compound  symmetry  method  Re ε_r at 633 nm wavelength
ordered NiGa0.2Al0.8  P4/mmm  r2SCAN  1.6